- ScIn₂Cu₃O₆ (C2/m, monoclinic): PET-OMat-S (machine-learned potential) lowest zone-center optical phonon frequency (negative if imaginary) 63.42 cm⁻¹, average lattice thermal conductivity at 300 K 11.38 W/m·K, isotopically pure lattice thermal conductivity κ_pure at 300 K, averaged over x, y and z 11.52 W/m·K